Formula & Symmetry & System & Method & Remark & Result \\
\hline
Al(111) (clean surface) & - & ordered monolayer of the phosphonic acid C4H11O3P (R-PO(OH)2 → RPO3* + H2, R = butyl), areal density 3.63 nm⁻², 1-molecule supercell & rev-vdW-DF2 & not checked against measurements & WF of the uncoated surface 4.25 eV \\
initially bare Cu(110), then modified (added N: 8.4 per nm²) & - & recoil ejection of N from the surface, kick along the outward normal to the N atom, which has 4 N-Cu bonds to the surface and is outermost, 0.72 nm² cell at 0 K & RPBE on r2SCAN geometries & the same calculation in r2SCAN missed its lab check on differences between elements' cohesive energies & energy cost of removing a neutral nitrogen atom with all atomic positions fixed 4.90 eV \\
germanium (100) surface in the 2×1 reconstruction with one hydrogen atom at each end of every dimer & - & etch step (*Ge)2(*GeH)GeCl + HCl(g) → (*Ge)(*GeH)GeCl2 + *GeH (HCl breaking the Ge-Ge back bond), lateral cell size: 1.28 nm² & HSE06-D3(BJ)//r2SCAN+rVV10 with a ωB97M-V cluster correction & r2SCAN+rVV10 missed its lab check on barriers & reaction barrier measured from the adsorbed initial state 1.75 eV; barrier height relative to the separated reactants 1.47 eV; Ea,rev 1.30 eV; overall barrier height (largest energy of any state relative to any preceding state) 1.75 eV \\
Ge(001) 2×1 surface without co-adsorbates & - & reaction CH3* + H* → CH4(g) (recombinative desorption) at neighbouring atoms of two dimers in one row (Ge-CH3 and Sn-H), 2.56 nm² simulation cell & transition-state theory on rev-vdW-DF2//r2SCAN+rVV10 & r2SCAN+rVV10 missed its lab check on barriers & log10[k(300 °C)/s⁻¹] -4.8; log10[k(400 °C)/s⁻¹] -2.1; log10[k(500 °C)/s⁻¹] -0.1 \\
gaseous SbCl2(NEtMe) & - & name: dichloro(ethylmethylamido)antimony & binary-encounter-Bethe (BEB) theory on Hartree-Fock orbitals with an ωB97M-V threshold & not checked against measurements & total electron impact ionisation cross-section at 10 eV 0.217 Å²; total electron impact ionisation cross-section at 12 eV 0.763 Å²; total electron impact ionisation cross-section at 15 eV 2.77 Å²; total electron impact ionisation cross-section at 20 eV 7.37 Å²; total electron impact ionisation cross-section at 30 eV 13.9 Å²; total electron impact ionisation cross-section at 50 eV 19.2 Å² \\
reaction Ru(tmm)(CO)3* → Ru(CO)3* + tmm* on Ru(10-15) precovered with 8.9 NH per nm² & - & 1.69 nm² cell, tmm: trimethylenemethane & harmonic transition-state theory on rev-vdW-DF2 & this method missed its lab check on clean surfaces' barriers; no saddle, as the path falls straight to the products; may be too fast, as any rise to the separated fragments isn't counted & log10(k1/s⁻¹), forward step, T = 200 °C 12.9; log10(k1/s⁻¹), forward step, T = 300 °C 12.9; log10(k1/s⁻¹), forward step, T = 400 °C 12.9; log10 of the reactive uptake coefficient at 300 °C, excluding site blocking by the layer 0.0 \\
polar orthorhombic (Pca21) HfO2 with Al on 12.5% of the cation sites and Mo on 6.25% of the cation sites & - & unstressed, disorder represented by a single Hf26Al4Mo2O64 quasirandom cell & r2SCAN+rVV10 & - & ECN of O 3.0; mean interatomic distance from O to its bonded neighbors 2.062 Å \\
tetragonal P42/nmc Hf0.5Zr0.5O2 & - & polar-phase (101) in-plane lattice, ε∥ = +2%, this phase in its lowest-energy epitaxial orientation, single quasirandom Hf16Zr16O64 supercell & r2SCAN+rVV10 & this method missed its lab check; the tetragonal cell is distorted, and is tetragonal only on average & ΔE vs. polar Pca21 film 36.9 meV per formula unit \\
amorphous Si3N4 surface terminated with 4.3 NH2 and 4.3 NH per nm² & - & etch step (*N)2(*NH)Si(NH2) + HF(g) + H2O(g) → (*N)(*NH)SiF(NH2) + *NH + H2O(g) (HF breaking the Si-N back bond (to *N), with H2O as the proton's relay), initial coordination shell of the reacting Si: 4 N at 1.71, 1.71, 1.81 and 1.85 Å, scissile bond 1.81 Å, supercell area 1.16 nm² & HSE06-D3(BJ)//r2SCAN+rVV10 & not checked against measurements; its edge-sharing tetrahedra may be unusually reactive; one patch of a glass that a learned potential made; one site of one small amorphous model; the surface is metastable, as it has a lower form & ΔE_rxn with reactants and products at infinite separation -1.18 eV; energy of reaction from infinitely separated reactants to surface-bound products prior to desorption -1.70 eV \\
fluorine interstitial (F_i) in a-In-Ga-Zn-O with In:Ga:Zn = 1:1:2 & - & mean across sites & HSE06 + transition-state theory with r2SCAN prefactors & a learned potential made the glass; not checked against measurements; a lower hop is often missed; one hop doesn't show how mobile it is & log₁₀(k/s⁻¹) for the lowest-barrier F hop to another site, q = -1, 100 °C -2.1; log₁₀(k/s⁻¹) for the lowest-barrier F hop to another site, q = -1, 250 °C 2.2; log₁₀(k/s⁻¹) for the lowest-barrier F hop to another site, q = -1, 400 °C 4.5 \\
monoclinic ZrO2 & P21/c & La on Zr's site next to a vacancy of O, charge -2, spin 1/2, on the O site with 3 Zr at a mean 2.09 Å, about C1 symmetry, nucleus: Zr with 7 O at 2.06 to 2.26 Å, 3.55 Å from the atom with the most spin & DD-PBE0 on HSE06 geometries & - & ∫(ρ↑ − ρ↓) dV over the atom's Voronoi cell 0.009 electrons \\
3C-SiC & F-43m & B on Si's site next to a vacancy of Si, 3C polytype, charge -1, spin 1, about Cs symmetry, nucleus: Si with 4 C at 1.85 to 1.90 Å, 3.72 Å from the atom with the most spin, mean of 4 alike & DD-PBE0 on HSE06 geometries & the ground state is unsure; may be spin-contaminated & ∫(ρ↑ − ρ↓) dV over the atom's Voronoi cell 0.010 electrons \\
(2×1)-reconstructed diamond(100), dimer atoms each terminated by one H & - & etch step (*C)2(*CH)CH + CF3(g) → (*C)2(*CH)C• + CHF3(g) (CF3• taking H), lateral cell size: 1.01 nm² & HSE06-D3(BJ)//r2SCAN+rVV10 with a CCSD(T) cluster correction & not checked against measurements & adsorption energy E_ads before reaction (negative = exothermic) -0.12 eV; ΔE_rxn with reactants and products at infinite separation -0.09 eV; energy of reaction from infinitely separated reactants to surface-bound products prior to desorption -0.33 eV; desorption energy E_des of the volatile product 0.24 eV \\
5-atom Pd nucleus on a substrate-free MoS2 monolayer with one S vacancy for every 16 top S sites & - & best structure from the search, no reaction with the substrate & rev-vdW-DF2 & the same calculation in r2SCAN+rVV10 missed its lab check & energy per metal atom referenced to the bulk phase of the metal 1.02 eV; cohesive energy per atom of the adsorbed cluster, including its bonding to the surface, vs. free atoms (positive = bound) 3.00 eV \\
Ru-Al compound Ru2Al3 & I4/mmm & vacancy-assisted W migration, on the Ru sublattice, in a pair with one Ru vacancy & optB86b-vdW on r2SCAN geometries & not checked against measurements & vacancy–solute binding energy, positive for attraction 0.26 eV \\
amorphous Ga-Zn oxide (Ga:Zn = 5:1) & - & Zn atom (neighbours O at 1.89, 1.92, 1.98 and 2.01 Å; nearest metal Ga at 2.86 Å), defect-free, quenched sample 5 & r2SCAN ΔSCF & not checked against measurements; a learned potential made the glass & Zn 2p core-level binding energy shift relative to the Zn average in the defect-free film 0.04 eV \\